Simulation summary

- tetragonal niobium titanium silicide NbTiSi (I4/mmm, no. 139), on the lattice of ZrTiSi: r²SCAN+rVV10 mean density of states in a window of roughly ±0.2 eV centred on EF 0.688 states/eV per atom
- tetragonal CaNi4GeP2 (P4/mmm, no. 123): AM05 mean density of states in a window of roughly ±0.2 eV centred on EF 0.584 states/eV per atom
- La2Fe2Al2C (C2/m), +1.6% biaxial strain in the (001) plane, other dimensions held: LDA mean density of states in a window of roughly ±0.2 eV centred on EF 0.726 states/eV per atom, strain energy per atom 5.726 meV atom⁻¹, mean in-plane stress σ∥ (positive = tensile) 3.121 GPa
- cubic Ti-Cu-Zn-In compound TiCuZnIn (F-43m, no. 216): r²SCAN (remark: doubtful: the average over energy may be far from the value at the Fermi level itself, and can even change the other way) mean density of states in a window of roughly ±0.2 eV centred on EF 0.541 states/eV per atom
- tetragonal LaMo2Si2C (P4/mmm, no. 123), +2.4% uniaxial strain along [110]: vdW-DF3-opt2 mean density of states in a window of roughly ±0.2 eV centred on EF 0.472 states/eV per atom, strain energy per atom 6.850 meV atom⁻¹, applied uniaxial stress (σ > 0 for tension) 5.596 GPa
- PtNi5 (P4/mmm), on the lattice of CoNi5: BLYP+SOC mean density of states in a window of roughly ±0.2 eV centred on EF 1.537 states/eV per atom, largest atomic spin magnetic moment 0.612 μ_B, max. abs. orbital moment on a single atom 0.052 μ_B
- tetragonal ruthenium nickel silicide Ru3NiSi2 (P-4m2, no. 115): SCAN+rVV10 mean density of states in a window of roughly ±0.2 eV centred on EF 0.958 states/eV per atom
- orthorhombic Os-Ir compound OsIr3 (Cmmm, no. 65): HSE06 mean density of states in a window of roughly ±0.2 eV centred on EF 0.669 states/eV per atom, average band velocity magnitude at EF 7.870 10⁵ m/s
- YAgNiB2C (I-4m2): N12 mean density of states in a window of roughly ±0.2 eV centred on EF 0.462 states/eV per atom
- trigonal tin indium telluride Sn2In2Te5 (P-3m1, no. 164): r²SCAN+SOC mean density of states in a window of roughly ±0.2 eV centred on EF 0.196 states/eV per atom
- NbS (P-6m2): r²SCAN-L mean density of states in a window of roughly ±0.2 eV centred on EF 0.652 states/eV per atom, average band velocity magnitude at EF 5.374 10⁵ m/s
- Ru2Pt3 (R-3m), +0.8% biaxial strain in the (0001) plane: r²SCAN mean density of states in a window of roughly ±0.2 eV centred on EF 1.037 states/eV per atom, strain energy per atom 3.513 meV atom⁻¹, mean in-plane stress σ∥ (positive = tensile) 4.564 GPa
- orthorhombic tantalum zirconium vanadium nitride TaZrV2N4 (Pmm2, no. 25): PBEsol mean density of states in a window of roughly ±0.2 eV centred on EF 0.527 states/eV per atom, GH 199.3 GPa, VRH-averaged elastic modulus E 492.7 GPa, Poisson's ratio from the Hill-averaged bulk and shear moduli 0.236, vL (polycrystal) 8.014 km/s, shear sound speed (polycrystalline) 4.712 km/s
- LiSrZnF6 (P312), +0.75% biaxial strain in the (0001) plane: PBEsol mean density of states in a window of roughly ±0.2 eV centred on EF 1.054 states/eV per atom, strain energy per atom 0.391 meV atom⁻¹, mean in-plane stress σ∥ (positive = tensile) 0.574 GPa
- orthorhombic CrB: WC mean density of states in a window of roughly ±0.2 eV centred on EF 0.664 states/eV per atom, average band velocity magnitude at EF 3.413 10⁵ m/s
- rhombohedral lead germanide PbGe4 (R3m, no. 160): MS2 mean density of states in a window of roughly ±0.2 eV centred on EF 0.101 states/eV per atom
- tetragonal lanthanum titanium nickel arsenide LaTiNiAs2 (I-4m2, no. 119), on the lattice of SrTiNiAs2: r²SCAN-L mean density of states in a window of roughly ±0.2 eV centred on EF 1.013 states/eV per atom
- cubic Ag-Al compound Ag7Al (Fm-3m, no. 225): vdW-DF3-opt1 mean density of states in a window of roughly ±0.2 eV centred on EF 0.227 states/eV per atom
- Sc2HfN (Immm): rev-vdW-DF2 mean density of states in a window of roughly ±0.2 eV centred on EF 0.834 states/eV per atom, average band velocity magnitude at EF 2.745 10⁵ m/s
- rhombohedral CuGePS (R3m, no. 160): LDA (VWN) mean density of states in a window of roughly ±0.2 eV centred on EF 0.082 states/eV per atom
- trigonal titanium indium nitride Ti6In2N (P-3m1, no. 164), on the lattice of Ti6Al2N: WC mean density of states in a window of roughly ±0.2 eV centred on EF 1.145 states/eV per atom
- tetragonal Re-In-Al compound ReInAl2 (I4/mmm, no. 139): WC mean density of states in a window of roughly ±0.2 eV centred on EF 0.463 states/eV per atom, average band velocity magnitude at EF 3.753 10⁵ m/s
- α-Ti (P63/mmc), +2% uniaxial strain along [0001], other dimensions held: MS-PBEl mean density of states in a window of roughly ±0.2 eV centred on EF 1.010 states/eV per atom, average band velocity magnitude at EF 2.924 10⁵ m/s, strain energy per atom 2.052 meV atom⁻¹, applied uniaxial stress (σ > 0 for tension) 3.979 GPa
- BaPtSnGe2 (I4mm): PBEsol mean density of states in a window of roughly ±0.2 eV centred on EF 0.370 states/eV per atom, GH 38.50 GPa, VRH-averaged elastic modulus E 99.89 GPa, c11 134.2 GPa, c12 54.78 GPa, c13 58.15 GPa